First-principles data

DFT-PBEsol gives the band of the Ge-S stretch of S bonded to Ge and Hf (mixed with the Hf-S stretch of S bonded to Ge and Hf; one mode per cell) at the reacting site after the step S-H* + HfCl4 → S-HfCl3* + HCl on SH/H-terminated Ge(100)-(2×1) (one of each per dimer, all SH on the same side of the dimer row) (cell covering 1.3 square nanometres) (remark: the product may have lower forms) a harmonic frequency of 363 cm^-1.

r2SCAN+rVV10 gives the band of the C-H stretch of CH2 bonded to C and N (the lower in wavenumber of 2 such; one mode per cell) at the reacting site before the step O-Hf(NEtMe)(OH)2* + H2O → O-Hf(OH)3* + HNEtMe (earlier: Hf(NEtMe)4 binds at O-H and loses NEtMe as HNEtMe, then H2O replaces the grafted group's NEtMe with OH, releasing HNEtMe (twice)) on α-cristobalite SiO2(101) with 4.9 single silanols per nm² (1.6 nm² cell) (remark: such values missed their lab check in r2SCAN+rVV10) a harmonic frequency of 2953 cm^-1, an anharmonicity-corrected wavenumber (Morse model) of 2822 cm^-1 and a harmonic vibrational frequency upon H-to-D isotopic substitution of 2154 cm^-1.

r2SCAN+rVV10 predicts that the band of the Si-O stretch of OH bonded to Si (3 modes per cell) at the reacting site before the step O-H* + HfCl4 → O-HfCl3* + HCl on OH/H-terminated Si(100)-(2×1) (one of each per dimer, all OH on the same side of the dimer row) (cell covering 1.2 square nanometres) has an intensity-weighted harmonic frequency ΣI_iω_i/ΣI_i of 821 cm^-1 and a harmonic vibrational frequency upon H-to-D isotopic substitution of 831 cm^-1.

rev-vdW-DF2 predicts that the band of the skeletal bend at CH bonded to two C and three Mo (the highest in wavenumber of 5 such; one mode per cell) at the reacting site after the step Pt(MeCp)Me3 → Pt(MeCp)Me2* + Me* on clean Mo(110) surface (cell covering 1.1 square nanometres) (remark: such values missed their lab check in r2SCAN+rVV10; other bonds also changed, which the equation doesn't show; the product may have lower forms) has a harmonic frequency of 661 cm^-1.

RPBE at r2SCAN's lattice predicts that Ca(Al)–B(Al) in aluminum nitride (AlN) (charge +1, C1 symmetry, local vibrational mode: the 2nd highest of 2) (remark: may lie within the host's longitudinal optical band) has a harmonic vibrational frequency of 947 cm^-1.

r2SCAN+rVV10 predicts that the band of the bend of CH bonded to two C and Ru (the 6th highest in wavenumber of 6 such; 3 modes per cell) at the reacting site before the step C5H5* → C5H4* + H* (earlier: Cp is adsorbed alone) on bare Ru(0001) (1.0 nm² cell) (remark: such values missed their lab check in r2SCAN+rVV10) has an intensity-weighted harmonic frequency ΣI_iω_i/ΣI_i of 747 cm^-1 and a harmonic vibrational frequency upon H-to-D isotopic substitution of 555 cm^-1.

PBEsol at r2SCAN's lattice predicts that S(O)–Lu(Hf) in baddeleyite-type hafnia (charge +3, at a 3-fold site of O, C1 symmetry, local vibrational mode: the highest of 2, mainly a stretch of O-S) (remark: its lab check passed, but had no case like this) has a harmonic vibrational frequency of 870 cm^-1.

r2SCAN+rVV10 gives the band of the scissor of NH2 bonded to Si (4 modes per cell) at the reacting site before the step N-H* + Hf(NMe2)4 → N-Hf(NMe2)3* + HNMe2 on β-Si3N4(10-10) functionalized with NH2 at 4.5/nm² and NH at 4.5/nm² (cell covering 1.3 square nanometres) (remark: such values missed their lab check in r2SCAN+rVV10) an intensity-weighted harmonic frequency ΣI_iω_i/ΣI_i of 1583 cm^-1 and a harmonic vibrational frequency upon H-to-D isotopic substitution of 1178 cm^-1.

r2SCAN+rVV10 predicts that the band of the O-H stretch of weakly hydrogen-bonded OH bonded to two Al and Mo (one mode per cell) at the reacting site before the step O-H* + (O)2MoF4* → (O)3MoF3* + HF (earlier: MoF6 binds at O-H and loses F as HF, then the grafted group loses F as HF to another O-H) on hydroxylated α-Al2O3(0001) (15.3 bridging OH/nm²) (cell covering 1.4 square nanometres) (remark: such values missed their lab check in r2SCAN+rVV10) has a harmonic frequency of 3769 cm^-1 and a harmonic vibrational frequency upon H-to-D isotopic substitution of 2745 cm^-1.

DFT-PBEsol predicts that the band of the symmetric W-C stretch of C bonded to O and three W (mixed with the skeletal bend at C bonded to O and three W; one mode per cell) at the reacting site after the step Ru(dmbd)(CO)3 → Ru(dmbd)(CO)2* + CO* (dmbd = 2,3-dimethylbutadiene) on clean W(110) surface (cell covering 1.1 square nanometres) (remark: such values missed their lab check in r2SCAN+rVV10; the product may have lower forms) has a harmonic frequency of 536 cm^-1.

DFT-PBEsol predicts that the band of the symmetric Rh-N stretch of NH bonded to N and two Rh (mixed with the skeletal bend at NH bonded to N and two Rh; skeletal bend at Rh bonded to N and 9 Rh; one mode per cell) at the reacting site after the step N2H4 → NHNH2* + H* (N2H4 dissociates at a bond to H) on clean Rh(111) surface (cell covering 1.0 square nanometres) (remark: such values missed their lab check in r2SCAN+rVV10; the product may have lower forms) has a harmonic frequency of 505 cm^-1.

RPBE at r2SCAN's lattice gives O(i)–Al(Y) in cubic yttria (charge +2, C1 symmetry, local vibrational mode: the highest of 3) (remark: its lab check passed, but had no case like this) a harmonic vibrational frequency of 842 cm^-1.

DFT-r2SCAN predicts that H(i)–V(In) in CuAu-I ordered InGaAs2 (In and Ga in alternate (001) planes (the real alloy is mostly random), charge -1, Cs symmetry, local vibrational mode: the highest of 3, mainly a stretch of As-H) (remark: a nearby empty level may soften the modes too much) has a harmonic vibrational frequency of 2168 cm^-1, a harmonic vibrational frequency (64-site supercell, single k-point) of 2109 cm^-1 and a harmonic wavenumber with deuterium substituted for the hydrogen atom of the defect of 1543 cm^-1.

r2SCAN+rVV10 predicts that the band of the bend of NH bonded to C and Si (mixed with the antisymmetric deformation of CH3 bonded to C; the higher in wavenumber of 2 such; one mode per cell) at the reacting site before the step O-SiH2(NHtBu)* + H2O → O-SiH2(OH)* + tBuNH2 (earlier: SiH2(NHtBu)2 binds at O-H and loses NHtBu as tBuNH2) on amorphous InGaZnO4 with 6.9 OH per nm² (1.2 nm² cell) (remark: such values missed their lab check in r2SCAN+rVV10; one small patch, and a learned potential made the glass) has a harmonic frequency of 1437 cm^-1.

RPBE at r2SCAN's lattice predicts that Si(Ge)–Al(Ge) in alpha-quartz germania (charge -1, C1 symmetry, local vibrational mode: the 3rd highest of 11) (remark: its lab check passed, but had no case like this; may lie within the host's longitudinal optical band) has a harmonic vibrational frequency of 944 cm^-1.

r2SCAN+rVV10 gives a gain peak (mostly the umbrella of CH3 bonded to N) in the infrared difference spectrum (after less before, reacting groups only, field normal to the surface, 20 cm-1 line width) of the step SiMe3(NMe2) → SiMe3* + NMe2* on clean Cu(110) surface (cell covering 1.1 square nanometres) (remark: such values missed their lab check in r2SCAN+rVV10; the product may have lower forms) a harmonic frequency of 1425 cm^-1.

r2SCAN+rVV10 gives the band of the Al-N stretch of N bonded to Al, two C and Hf (mixed with the motion of the slab's own bonds; one mode per cell) at the reacting site after the step Hf(NMe2)4 → Hf(NMe2)3* + NMe2* on clean Al(111) surface (cell covering 1.1 square nanometres) (remark: such values missed their lab check in r2SCAN+rVV10; the product may have lower forms) a harmonic frequency of 321 cm^-1 and a harmonic vibrational frequency upon H-to-D isotopic substitution of 300 cm^-1.